Calculated properties

When NaPu5Cl12 [C2/m] is calculated with r2SCAN+rVV10, the (ρλ)_max (worst transport axis) is 347 ×10⁻¹⁶ Ω m² and the degree of transport spin polarisation is 100 %.

We ran r2SCAN+U+rVV10 on Cu(BF$_4$)$_2$ [C2/m] and found that its formation enthalpy is -2.67 eV atom⁻¹.

We ran r2SCAN+rVV10 on Sr3Rh2Bi4 [C2/m] and found that its electric field gradient V$_{zz}$ at Rh is 2.59 ×10²¹ V/m² and its quadrupole asymmetry parameter for rhodium is 0.38.

When TiAgAl [Imma] is calculated with r2SCAN, the Drude plasma frequency is 3.75 eV, the square root of the mean-square Fermi velocity is 4.37 ×10⁵ m/s, the interconnect figure of merit ρλ is 16.1 ×10⁻¹⁶ Ω m², the smallest principal plasma frequency is 3.60 eV, the largest principal plasma frequency is 4.00 eV and the ρλ product along the best axis is 14.1 ×10⁻¹⁶ Ω m².

When Ni$_4$GaSn [Pmc2$_1$] is calculated with r2SCAN, the mean Bader basin volume V$_{Bader}$ of Ni is 11.9 Å3, the mean Bader basin volume V$_{Bader}$ of Ga is 11.8 Å3 and the mean Bader basin volume V$_{Bader}$ of Sn is 15.4 Å3.

We ran r2SCAN on Na$_3$Rh$_2$VS$_6$ [C2/m] and found that its electron effective mass m* is 3.30 mₑ.

We ran r2SCAN+rVV10 shifted to the HSE06 gap on Cs$_2$CuBr$_4$ [Pnma] and found that its n$_a$(589 nm) is 1.97, its refractive index along the b axis at 589 nm is 1.78 and its index of refraction along c at a wavelength of 589 nm is 2.01.

When Ce$_3$Ni$_6$Si$_2$ [Im$\bar{3}$m] is calculated with r2SCAN, the unscreened free-carrier plasma energy ħω_p is 1.31 eV, the energy of the lowest plasmon mode is 15.31 eV, the −Re(ε)/Im(ε) at a wavelength of 633 nm is 0.20, the fraction of incident sunlight absorbed by an opaque specimen is 40 %, the VLT (10 nm film) is 19 % and the average interband dielectric loss factor ε″ over the 800–2500 nm band is 49.

When K$_3$CdF$_6$ [P2$_1$/c] is calculated with r2SCAN, the Bader partial charge averaged over K sites is 0.90 e, the Bader partial charge averaged over Cd sites is 1.63 e and the Bader partial charge averaged over F sites is -0.72 e.

When Cu2MgSnSe4 [I-4] is calculated with r2SCAN, the electron occupation of the 3d subshell per copper atom is 9.8, the Cu 3d-band center vs. VBM (occupied states) is -1.75 eV, the electron occupation of the 5s subshell per tin atom is 1.3, the Sn 5s-band center vs. VBM (occupied states) is -8.49 eV, the electron occupation of the 5p subshell per tin atom is 2.0 and the electron occupation of the 4p subshell per selenium atom is 4.9.

We ran r2SCAN on AgCo$_2$Se$_4$ [Fd$\bar{3}$m] and found that its electric field gradient V$_{zz}$ at Ag is 0.00 ×10²¹ V/m², its electric field gradient V$_{zz}$ at Co is -0.52 ×10²¹ V/m², its quadrupole asymmetry parameter for cobalt is 0.00, its magnitude of C$_Q$(Co) is 5.27 MHz, its highest Co NQR frequency is 1.13 MHz and its electric field gradient V$_{zz}$ at Se is 3.69 ×10²¹ V/m².

When CrCuAl [P4/nmm] is calculated with r2SCAN (remark: metallic, and in good metals electrons carry most of the heat), the bulk-to-shear modulus ratio is 1.29, the speed of sound (longitudinal) is 5.98 km s⁻¹, the transverse wave speed c$_T$ is 3.69 km s⁻¹, the Debye velocity is 4.07 km s⁻¹, the characteristic Debye temperature Θ is 519 K and the minimal lattice thermal conductivity (k$_{min}$) is 1.4 W/(m·K).